DFT results

Formula & Symmetry & Case & Functional & Calculated bandgap [eV] \\
\hline
Ru2AgCu3 & Amm2 & (010) surface, 3.8 Å film & HISS & 0.0 \\